Simulation summary

## GaSb (space group F-43m), C on Sb's site at the Sb core of the 90° Shockley partial, Burgers vector 1/6⟨112⟩, line along ⟨110⟩, glide plane (111), core structure: glide set, with the double-period reconstruction, one defect per 17.3 Å of line
HSE06 on r2SCAN geometries results
remark: the same calculation in r2SCAN missed its lab check in Si; includes the potential of a charged line, which depends on the cell; an electronic state is unsure
binding energy to the dislocation (positive if they attract, charge -1): 0.98 eV

## SiC (space group P63mc), Ta on Si's site at the C core of the Frank partial of vacancy type, 4H polytype, Burgers vector 1/4[0001], line along ⟨11-20⟩, fault plane (0001), lowest core structure found, one defect per 12.3 Å of line
DFT-r2SCAN results
remark: this method missed its lab check in Si
binding energy to the dislocation (positive if they attract, Fermi level 0.57 eV above the valence band): 1.98 eV
binding energy to the dislocation (positive if they attract, Fermi level 1.74 eV above the valence band): 2.30 eV